Computed values

- orthorhombic MoIr2Co in Amm2: MACE-MPA-0 (machine-learned potential) GH 171.9 GPa, E_Hill 437.6 GPa, νH 0.273, longitudinal sound velocity vl (polycrystalline) 5.805 km s⁻¹, transverse wave speed cT in a polycrystalline solid 3.245 km s⁻¹, Debye characteristic temperature from elastic data 449.3 K
- orthorhombic HfZr2N in Cmc21: PET-OMat-S (machine-learned potential) GH 55.80 GPa, E_Hill 145.9 GPa, νH 0.307, longitudinal sound velocity vl (polycrystalline) 4.807 km s⁻¹, transverse wave speed cT in a polycrystalline solid 2.536 km s⁻¹, Debye characteristic temperature from elastic data 322.4 K
- CdI2-type hafnium diselenide: optB88-vdW GH 22.82 GPa, E_Hill 56.21 GPa, elastic stiffness c11 119.4 GPa, elastic stiffness c12 24.86 GPa, elastic stiffness c13 9.91 GPa
- orthorhombic CaPd3Ge in Imma, keeping the BaPd3Ge lattice: PET-OMat-S (machine-learned potential) GH 19.24 GPa, E_Hill 48.81 GPa, νH 0.269, longitudinal sound velocity vl (polycrystalline) 3.087 km s⁻¹, transverse wave speed cT in a polycrystalline solid 1.736 km s⁻¹, Debye characteristic temperature from elastic data 203.8 K
- Sc2AsSb in R-3m: SevenNet-l3i5 (machine-learned potential) GH 30.47 GPa, E_Hill 80.17 GPa, elastic stiffness c11 107.3 GPa, elastic stiffness c12 50.83 GPa, elastic stiffness c13 57.89 GPa, elastic stiffness c33 103.7 GPa
- trigonal Hg2MgSSe2 in P-3m1: PBEsol GH 27.81 GPa, E_Hill 74.09 GPa, νH 0.332, longitudinal sound velocity vl (polycrystalline) 3.753 km s⁻¹, transverse wave speed cT in a polycrystalline solid 1.882 km s⁻¹, Debye characteristic temperature from elastic data 225.3 K
- LuGaO3 in Pm-3m: MACE-MPA-0 (machine-learned potential) GH 90.53 GPa, E_Hill 235.4 GPa, elastic stiffness c11 335.2 GPa, elastic stiffness c12 126.5 GPa, elastic stiffness c44 82.31 GPa, νH 0.300
- cubic LiZrCoSi in F-43m: MACE-MPA-0+D3(BJ) (machine-learned potential) GH 111.5 GPa, E_Hill 281.1 GPa, elastic stiffness c11 326.6 GPa, elastic stiffness c12 130.0 GPa, elastic stiffness c44 121.3 GPa, νH 0.261
- tetragonal InPbTe2 in P4/mmm: SevenNet-0 (machine-learned potential) GH 18.93 GPa, E_Hill 48.69 GPa, elastic stiffness c11 60.88 GPa, elastic stiffness c12 39.46 GPa, elastic stiffness c13 12.53 GPa, elastic stiffness c33 90.62 GPa
- Zr3S in P6322: PBEsol GH 41.02 GPa, E_Hill 110.5 GPa, elastic stiffness c11 175.0 GPa, elastic stiffness c12 88.70 GPa, elastic stiffness c13 97.91 GPa, elastic stiffness c33 162.1 GPa
- hexagonal Ba4Au4AsPBi2 in P-6m2: SevenNet-0 (machine-learned potential) GH 10.40 GPa, E_Hill 28.72 GPa, νH 0.381, longitudinal sound velocity vl (polycrystalline) 2.552 km s⁻¹, transverse wave speed cT in a polycrystalline solid 1.119 km s⁻¹, Debye characteristic temperature from elastic data 119.7 K
- cubic ZrRuCoIn in F-43m: MACE-MPA-0 (machine-learned potential) GH 71.29 GPa, E_Hill 185.1 GPa, elastic stiffness c11 225.8 GPa, elastic stiffness c12 116.9 GPa, elastic stiffness c44 85.33 GPa, νH 0.299